Computed values

MgTcBr6 in P-31m | r2SCAN+rVV10 | maximum integrated spin magnetization within an atomic sphere: 2.17 Bohr magnetons
triclinic FeGeF$_{6}$ in P$\bar{1}$ | r2SCAN+U | Néel temperature: 2.9 K | magnetic transition temperature from mean-field theory (MFT): 4.5 K | paramagnetic Curie temperature θ$_{p}$: -6.3 K | magnon bandwidth W: 0.70 meV | maximum spin wave speed c$_{max}$: 0.44 km s⁻¹ | smallest spin wave velocity: 0.10 km s⁻¹
orthorhombic Cd$_{3}$Zn$_{2}$TeSe$_{4}$ in Imm2 | r2SCAN+rVV10 | electron effective mass along a: 0.11 m₀ | electron m* (∥ b): 0.11 m₀ | electron effective mass along c: 0.11 m₀
trigonal NaNiRhCl$_{6}$ in P$\bar{3}$1c | r2SCAN+U shifted to the HSE06 gap | ordinary index n$_{o}$ at 589 nm (E ⊥ c): 2.04 | n$_{c}$(589 nm): 1.95